Computed values

HISS gives the (110) facet of ordered ZrIn0.5Al0.5 [P4/mmm, No. 123] (6.5 Å thin film) a calculated energy gap of 0.00 eV.
PBEsol gives the (0001) surface of MgNi3 [P63/mmc] (6.2 Å film) a calculated energy gap of 0.00 eV.
HSE06 predicts that TaCoAl2 [P4/mmm] has a calculated energy gap of 0.00 eV.
TASK predicts that the (11-20) facet of Ac2S2Te [P-3m1, No. 164] (7.3 Å thin film) has a calculated energy gap of 2.81 eV.
HSE06 predicts that the (010) facet of InAl4As3Sb2 [Cm, No. 8] (4.2 Å thin film) has a calculated energy gap of 2.27 eV.
HSE06 gives the (110) facet of Fr2Te3 [Cmc21, No. 36] (13.9 Å thin film) a calculated energy gap of 1.58 eV.
HSE06 predicts that the (010) facet of Al2Si2O7 [C2/m, No. 12] (12.2 Å thin film) has a calculated energy gap of 6.34 eV.
rev-vdW-DF2 predicts that K3F2Br [Immm, No. 71] has a calculated energy gap of 4.40 eV.
HSE06 predicts that the (100) facet of Zn2SnGeAs4 [I-4, No. 82] (8.6 Å thin film) has a calculated energy gap of 0.61 eV.
r²SCAN+D4+SOC gives Al5PSb4 [R3m] a calculated energy gap of 0.49 eV.
HSE06 predicts that the (010) facet of Ca2Mg3Au2Ga [Cm, No. 8] (10.9 Å thin film) has a calculated energy gap of 0.00 eV.
HSE06 predicts that MgHgTe2 [P3m1] (remark: doubtful: two programs disagree under PBEsol) has a calculated energy gap of 1.00 eV.
HSE06 predicts that the (100) surface of TiTa2W8 [C2/m] (15.6 Å film) has a calculated energy gap of 0.00 eV.
TASK predicts that Ag2HgBr4 [Fmm2] has a calculated energy gap of 2.42 eV.
r²SCAN+SOC predicts that Mg8La [I4/mmm, No. 139] has a calculated energy gap of 0.00 eV.
HSE06 predicts that the (311) surface of Pt [Fm-3m] (7.1 Å film) has a calculated energy gap of 0.00 eV. As measured, bulk Pt (Fm-3m) has a band gap of 0 eV (a metal, no gap).
r²SCAN gives ordered Sc0.75In0.25N [Pmmn, No. 59] a calculated energy gap of 0.98 eV.
HSEsol+SOC gives the (100) surface of BiSO3F [P21/m] (9.1 Å film) a calculated energy gap of 3.98 eV.
TM predicts that the (010) facet of ordered La2Br2.5Cl0.5 [C2/m, No. 12] (4.0 Å thin film) has a calculated energy gap of 0.31 eV.
HSE06+D3(BJ) gives a two-dimensional (2D) nanosheet of OsOF3 [Cmcm, No. 63] (layer count 1) a calculated energy gap of 0.00 eV.
HSE06 gives the (001) surface of EuHfS3 [Pnma] (12.9 Å film) a calculated energy gap of 1.34 eV.
N12 predicts that the (001) facet of Au3Ga2Al [Pmmn, No. 59] (10.5 Å thin film) has a calculated energy gap of 0.00 eV.
PBEsol gives the (10-10) facet of SrZn2 [P63/mmc, No. 194] (5.0 Å thin film) a calculated energy gap of 0.00 eV.
HSE06 predicts that the (110) surface of Sr2P2O7 [C2/m] (5.7 Å film) has a calculated energy gap of 5.24 eV.